clean amorphous InGaZnO₄ surface, surface Zn atom (bonded to 3 O, and to F of the adsorbate; 1.8 Å below the adsorbate-free surface's top heavy atom) beside intact adsorbed ClF3, coverage 0.86 × 10¹⁴ cm⁻² by r2SCAN on r2SCAN+rVV10 geometries (remark: one small patch, and a learned potential made the glass; partly dissociated, with a bond stretched by over 18%; at best metastable, as a reacted form is lower) → net Bader charge of the zinc atom in the ground state 1.32 e, Bader charge of Zn with the core hole (hole charge included) 1.91 e